First-principles data

r2SCAN predicts that As at an interstitial site in hexagonal Pt2Te (platinum telluride) (space group P6_3/mmc, hexagonal) has a change in cell volume induced by one extra arsenic atom of 30.0 Å3 and a change in the cell's net magnetic moment due to a single arsenic interstitial of 0.00 μB. r2SCAN predicts that interstitial As in Co13Ir2 (space group P-1) has a change in cell volume induced by one extra arsenic atom of 16.5 Å3 and a change in the cell's net magnetic moment due to a single arsenic interstitial of -1.72 μB. r2SCAN predicts that the As self-interstitial in β-Rh2As has a change in cell volume induced by one extra arsenic atom of 36.5 Å3 and a change in the cell's net magnetic moment due to a single arsenic interstitial of 0.00 μB.